a-InGaZnO4 containing one V_O (cooling rate = 270 K/ps), 168-atom sample no. 4, Fermi level at the conduction band minimum, against ½O2 | HSE06 (relaxed in HSE06) (remark: a learned potential made the glass; not checked against measurements) | formation energy at the most stable site (charge +2): 1.80 eV | formation energy at the most stable site (charge 0): 2.53 eV